Hf2Ti2SnS10 in C2/m by r2SCAN+D3(BJ) → average interlayer distance d 5.820 Å
Sn2Pt3SeS9 in No. 8 by r2SCAN+D3(BJ) → average interlayer distance d 5.556 Å
ZrS3 (zirconium sulfide) in No. 11 by HSE06+D3 → average interlayer distance d 9.098 Å